First-principles data

| Compound | Symmetry | System | Functional | Remark | Result |
|---|---|---|---|---|---|
| monoclinic zirconium dioxide | - | complex of Nb on the Zr site and H at an interstitial site (Nb$_{Zr}$–H$_{i}$), charge +1, spin 1/2, about C1 symmetry, nucleus: H with 1 O at 0.98 Å and 1 Nb at 2.34 Å, part of the defect, 2.34 Å from the atom with the most spin | DD-PBE0 on HSE06 geometries | - | ¹H isotropic hyperfine coupling constant 16.3 MHz; T(¹H) (A∥ = A$_{iso}$ + 2T) 5.34 MHz; spin density integrated over the atom's Voronoi cell 0.017 electrons |
| zinc-blende gallium(III) arsenide | F$\bar{4}$3m, cubic | complex of Si on the Ga site and H at an interstitial site (Si$_{Ga}$–H$_{i}$), charge +1, spin 1/2, about C3v symmetry, nucleus: H with 1 Si at 1.54 Å and 1 As at 1.86 Å, part of the defect, 1.86 Å from the atom with the most spin | PBEsol on HSE06 geometries | this charge is never the stable one | ¹H isotropic hyperfine coupling constant -4.79 MHz; T(¹H) (A∥ = A$_{iso}$ + 2T) 18.0 MHz; spin density integrated over the atom's Voronoi cell 0.129 electrons |
| wurtzite zinc(II) oxide | P6$_{3}$mc, hexagonal | complex of Ag on the Zn site and H at an interstitial site (Ag$_{Zn}$–H$_{i}$), charge +1, spin 1/2, about Cs symmetry, nucleus: H with 1 O at 0.97 Å and 1 Ag at 2.05 Å, part of the defect, 2.05 Å from the atom with the most spin | HSE06 | sensitive to the k-mesh | ¹H isotropic hyperfine coupling constant 1.05 MHz; T(¹H) (A∥ = A$_{iso}$ + 2T) 2.75 MHz; spin density integrated over the atom's Voronoi cell -0.009 electrons; p-orbital spin population in the atom's PAW sphere -0.001 electrons |
| monoclinic hafnia | - | complex of Nb on the Hf site and H at an interstitial site (Nb$_{Hf}$–H$_{i}$), charge -1, spin 1/2, about C1 symmetry, nucleus: H with 1 Nb at 1.76 Å and 1 Hf at 2.26 Å, part of the defect, 1.76 Å from the atom with the most spin | DD-PBE0 on HSE06 geometries | - | ¹H isotropic hyperfine coupling constant -41.9 MHz; T(¹H) (A∥ = A$_{iso}$ + 2T) 9.06 MHz; spin density integrated over the atom's Voronoi cell -0.005 electrons |